Calculated properties

Formula & Case & Functional & Remark & Initial-state O 1s binding-energy shift (relative to its element's mean in the defect-free film) [eV] & Initial-state O 1s binding-energy shift (relative to the same atom without the defect) [eV] \\
\hline
non-crystalline In-Zn oxide of metal composition In:Zn = 1:2 & O atom (bonded to 3 In; 3.84 Å from the defect) at interstitial H (charge -1; as H on metal; nearest metals Zn at 1.7 Å, Zn at 2.0 Å, In at 2.0 Å, In at 2.8 Å and Zn at 3.3 Å) & DFT (r2SCAN) & not checked against measurements; a learned potential made the glass; it may ionize in a larger cell; usually not the lowest form at this charge; without the cell's charged background, about 0.2 eV higher per unit of positive charge; with the core hole its sign may differ & -0.67 & -0.13 \\
non-crystalline In-Zn oxide of metal composition In:Zn = 1:1 & O atom (bonded to 4 In; 3.80 Å from the defect) at interstitial H (charge -1; as a hydroxyl; nearest metals In at 2.5 Å, In at 2.5 Å, In at 2.7 Å, Zn at 2.8 Å and In at 2.9 Å) & DFT (r2SCAN) & not checked against measurements; a learned potential made the glass; it may ionize in a larger cell; metals trap two of the electrons, and in HSE06 such forms are almost never as stable as charge +1; without the cell's charged background, about 0.2 eV higher per unit of positive charge; with the core hole its sign may differ & 0.16 & -0.35 \\
amorphous indium gallium zinc oxide with an atomic ratio of In:Ga:Zn = 3:1:1 & O atom (bonded to 2 In and 1 Ga; 3.62 Å from the defect) at an O vacancy with one H 3.6 Å away (charge -1; as H on metal; the missing O was bonded to 2 In and 1 Zn; the metals nearest to the vacant site are In at 1.6 Å, In at 2.1 Å, In at 2.2 Å, Zn at 2.6 Å and Zn at 3.1 Å) & DFT (r2SCAN) & not checked against measurements; a learned potential made the glass; it may ionize in a larger cell; metals trap two of the electrons, and in HSE06 such forms are almost never as stable as charge +1; without the cell's charged background, about 0.2 eV higher per unit of positive charge; with the core hole its sign may differ & -0.26 & 0.16 \\
non-crystalline Ga-Zn oxide of metal composition Ga:Zn = 2:1 & O atom (neighbours Ga at 1.85 Å (which has 4 O), Zn at 1.87 Å (4 O), Zn at 1.95 Å (4 O); 3.83 Å from the defect) at an O vacancy with one H 4.1 Å away (charge -1; as H on metal; the missing O was bonded to 2 Ga and 1 Zn; the metals nearest to the vacant site are Zn at 1.3 Å, Ga at 1.4 Å, Ga at 2.5 Å, Ga at 3.3 Å and Ga at 3.7 Å) & DFT (r2SCAN) & not checked against measurements; a learned potential made the glass; metals trap two of the electrons; includes a lasting rearrangement of the glass; without the cell's charged background, about 0.2 eV higher per unit of positive charge; with the core hole its sign may differ & -0.76 & -0.83 \\
amorphous indium gallium zinc oxide with an atomic ratio of In:Ga:Zn = 1:1:2 & O atom (bonded to 1 Ga and 2 Zn; 1.60 Å from the defect) at interstitial H (charge +1; as a hydroxyl; nearest metals Ga at 2.5 Å, In at 2.7 Å, Zn at 2.7 Å, Zn at 2.7 Å and Zn at 2.9 Å) & DFT (r2SCAN) & not checked against measurements; a learned potential made the glass; without the cell's charged background, about 0.2 eV higher per unit of positive charge; with the core hole its sign may differ & 0.10 & 0.25 \\
non-crystalline In-Ga oxide of metal composition In:Ga = 2:1 & O atom (neighbours Ga at 1.88 Å (which has 4 O), In at 2.06 Å (4 O), In at 2.08 Å (5 O); 2.71 Å from the defect) at an O vacancy holding one H (charge +1; as H on metal; the missing O was bonded to 4 In; nearest metals In at 2.2 Å, In at 2.2 Å, In at 2.5 Å, In at 2.6 Å and Ga at 3.6 Å) & DFT (r2SCAN) & not checked against measurements; a learned potential made the glass; without the cell's charged background, about 0.2 eV higher per unit of positive charge; with the core hole its sign may differ & 0.14 & 0.45 \\
amorphous Ga-Zn oxide (Ga:Zn = 1:2) & O atom (bonded to 1 Ga and 2 Zn; 2.64 Å from the defect) at an O vacancy (charge 0; the missing O was bonded to 1 Ga and 3 Zn; nearest metals Ga at 1.4 Å, Zn at 1.6 Å, Zn at 2.2 Å, Zn at 2.3 Å and Zn at 3.2 Å) & DFT (r2SCAN) & not checked against measurements; a learned potential made the glass; with the core hole its sign may differ & -0.30 & 0.30 \\
amorphous indium gallium zinc oxide with an atomic ratio of In:Ga:Zn = 3:2:1 & O atom (bonded to 2 Ga and 1 Zn; 3.32 Å from the defect) at interstitial H (charge +1; as a hydroxyl; nearest metals Ga at 2.4 Å, Ga at 2.6 Å, Ga at 2.6 Å, In at 2.6 Å and In at 2.9 Å) & DFT (r2SCAN) & not checked against measurements; a learned potential made the glass; without the cell's charged background, about 0.2 eV higher per unit of positive charge; with the core hole its sign may differ & 0.63 & 0.08 \\
non-crystalline In-Ga oxide of metal composition In:Ga = 1:5 & O atom (bonded to 1 In and 2 Ga; 3.18 Å from the defect) at interstitial H (charge -1; as H on metal; nearest metals Ga at 1.6 Å, Ga at 2.3 Å, Ga at 2.4 Å, Ga at 2.8 Å and Ga at 3.0 Å) & DFT (r2SCAN) & not checked against measurements; a learned potential made the glass; usually not the lowest form at this charge; without the cell's charged background, about 0.2 eV higher per unit of positive charge; with the core hole its sign may differ & -0.77 & -0.02 \\
amorphous In-Ga-Zn oxide (In:Ga:Zn = 1:3:2) & O atom (bonded to 3 Ga and 1 Zn; 2.96 Å from the defect) at an O vacancy with one H 2.6 Å away (charge -1; as H on metal; the missing O was bonded to 1 Ga and 3 Zn; the metals nearest to the vacant site are Ga at 1.5 Å, Zn at 1.7 Å, Zn at 1.8 Å, Zn at 3.0 Å and Ga at 3.3 Å) & DFT (r2SCAN) & not checked against measurements; a learned potential made the glass; metals trap two of the electrons, and in HSE06 such forms are almost never as stable as charge +1; without the cell's charged background, about 0.2 eV higher per unit of positive charge; with the core hole its sign may differ & 0.25 & -0.02 \\
non-crystalline In-Ga oxide of metal composition In:Ga = 1:2 & O atom (bonded to 2 In and 1 Ga; 3.44 Å from the defect) at an O vacancy holding one H (charge -1; as H on metal; the missing O was bonded to 2 Ga; nearest metals Ga at 1.4 Å, Ga at 1.7 Å, Ga at 2.6 Å, In at 2.9 Å and In at 3.5 Å) & DFT (r2SCAN) & not checked against measurements; a learned potential made the glass; metals trap two of the electrons, and in HSE06 such forms are almost never as stable as charge +1; without the cell's charged background, about 0.2 eV higher per unit of positive charge; with the core hole its sign may differ & -0.56 & 0.07 \\
amorphous indium gallium zinc oxide with an atomic ratio of In:Ga:Zn = 1:3:6 & O atom (bonded to 1 In, 1 Ga and 2 Zn; 3.43 Å from the defect) at interstitial H (charge +1; as a hydroxyl; nearest metals Zn at 2.4 Å, Zn at 2.4 Å, Zn at 2.5 Å, Ga at 2.6 Å and Zn at 2.6 Å) & DFT (r2SCAN) & not checked against measurements; a learned potential made the glass; without the cell's charged background, about 0.2 eV higher per unit of positive charge; with the core hole its sign may differ & -0.56 & 0.02 \\